Calculations on a GaAl3N4(10-1) slab (space group No. 8) (top layer Al2N2, then GaAlN2, from the bulk band edges) with DFT-HSE06 yield an electron affinity (EA) of 1.69 eV. With r2SCAN+rVV10 with HSE06 band edges, we obtain for F on S's site in GeAsS (space group Pnna) (remark: further charges may be stable) an E(1-/1+) - E_VBM of 1.41 eV and an E_CBM - E(1-/1+) of 1.17 eV. With r2SCAN+U, we obtain for the (021) surface of BaFe2(P2O7)F2 (space group Pmmn) (ending in O (out of OF) over 2 O, F (out of OF) and P, from the bulk band edges) an E_vac − E_VBM of 6.70 eV. With DFT-HSE06, we obtain for the complex formed by antisite phosphorus on the indium sublattice and an indium vacancy defect in ZB InP (remark: P_In–v_In(+1) can rearrange into a lower defect; P_In–v_In can rearrange into a lower defect; shallow levels aren't counted) an upper limit of the stable charge-state range of 1 e. Calculations on Mg on Si's site next to P on C's site in 4H-SiC (space group P63mc) with DFT-HSE06 yield a binding energy (Fermi level at the valence band maximum, positive = bound) of 0.28 eV, a binding energy (Fermi level in the middle of the gap, positive = bound) of 1.07 eV, a binding energy (Fermi level at the conduction band minimum, positive = bound) of 1.07 eV and a binding energy (neutral pair from neutral constituents, positive = bound) of 3.23 eV. Calculations on a MgZr2N(10-14) slab (space group No. 166) (top layer Zr, then MgN) with DFT-r2SCAN yield an outward displacement of the outermost Zr atoms relative to the slab centre of -0.18 Å. Calculations on a Cs3SbS3(100) slab (space group No. 198) (top layer S, then 2 Cs, from the bulk band edges) with r2SCAN+rVV10 yield an electron affinity (EA) of 0.92 eV. Calculations on the complex formed by a substitutional sodium impurity at the zinc site and a zinc vacancy defect in zincite (ZnO) with DFT-HSE06 (remark: shallow levels aren't counted) yield a lowest stable charge state q_min of -3 e. Calculations on antisite lithium on the germanium sublattice in Li2CaGeO4 (space group No. 121) with r2SCAN with HSE06 band edges yield a full width at half maximum of the emission band at 300 K for electron capture at charge -2 of 0.70 eV. With DFT-HSE06, we obtain for the (001) surface of R-Nb2O5 (space group C2/m) (ending in O over Nb, from the bulk band edges) an electron affinity (EA) of 5.70 eV. In experiments on Nb2O5 (phase not stated), the electron affinity is 4.25 eV (from conduction band minimum versus vacuum). Calculations on a L21 Pd2MnSn(111) slab (top layer half a layer of Mn, then Pd) with DFT-r2SCAN yield a specific surface energy of 1.34 J m⁻². Calculations on a substitutional lithium impurity at the cadmium site in MgCdTe2 (space group No. 160) with r2SCAN+rVV10 with HSE06 band edges yield an E(1-/0) - E_VBM of 0.11 eV and an E_CBM - E(1-/0) of 2.11 eV. Calculations on a CaSi(PO4)2(11-2) slab (space group No. 12) (top layer O, then O, from the bulk band edges) with DFT-r2SCAN yield an E_vac − E_VBM of 8.14 eV. With r2SCAN with HSE06 band edges, we obtain for interstitial oxygen in scheelite-type YVO4 a 300 K emission peak width (FWHM) for capture of a VBM hole by the -2 charge state of 0.65 eV. Calculations on a substitutional fluorine impurity at the selenium site in Cd2TeSe (space group No. 122) (at the defect's most favorable μ limit) with r2SCAN+rVV10 with HSE06 band edges yield a ΔEf(q = +1) with the Fermi energy at the VBM of 0.17 eV and a ΔEf(q = -1) with the Fermi energy at the VBM of 2.73 eV. Calculations on a Mg2CdZn2Te5(100) slab (space group No. 119) (top layer Mg2CdZn2Te5, then Mg2CdZn2Te5) with r2SCAN+rVV10 yield an average surface stress (fxx + fyy)/2 (positive in tension) of 0.3 N/m. With DFT-r2SCAN, we obtain for a FeB-type NdPt(001) slab (top layer NdPt, then NdPt) an outward displacement of the outermost Pt atoms relative to the slab centre of -0.21 Å and an outward displacement of the outermost Nd atoms relative to the slab centre of -0.10 Å. Calculations on an Y2Sc3Rh2(001) slab (space group No. 12) (top layer half a layer of Sc, then Y) with DFT-r2SCAN yield an outward displacement of the outermost Sc atoms relative to the slab centre of -0.22 Å. With DFT-r2SCAN, we obtain for Nb2C (space group No. 164) a ΔEf of -0.58 eV per atom. In experiments on Nb2C (phase not stated), the formation enthalpy is -0.656 eV/atom (298 K). With DFT-r2SCAN, we obtain for the (10-11) surface of Sc2S3 (space group R-3) (ending in half a plane of Sc over S and S, from the bulk band edges) an electron affinity (EA) of 4.07 eV. Calculations on a C9H7AgBF4N7(101) slab (space group No. 11) (top layer 2 F, then F, B, 4 H and 4 C) with r2SCAN+rVV10 yield an average surface stress (fxx + fyy)/2 (positive in tension) of 0.0 N/m. With DFT-r2SCAN, we obtain for a Co2AlSi(100) slab (space group No. 225) (top layer half a layer of AlSi, then 2 Co) an average surface stress (fxx + fyy)/2 (positive in tension) of 2.9 N/m. With r2SCAN+rVV10 with HSE06 band edges, we obtain for a substitutional fluorine impurity at the sulfur site in ZnIn2Se2S2 (space group No. 1) (Wyck. 1a, frac. coords. 0.62 0.09 0.75, most defect-favoring growth limit) (remark: further charges may be stable) an E_form (EF at midgap) of 0.94 eV. Calculations on a random alloy of GexCd1−xSe (x = 0.95) (space group No. 62) with DFT-HSE06 yield a calculated band gap with SOC of 1.34 eV.